formula, case, method, remark, weakening of adsorption relative to the clean surface (positive if weaker) [eV]
CH3O on (CH3)3CN/Mo(110) at a precoverage of 2.9 (CH3)3CN/nm², in-plane cell area 1.75 nm², rev-vdW-DF2, this method missed its lab check on clean surfaces; the clean surface's cell may differ in width, 0.33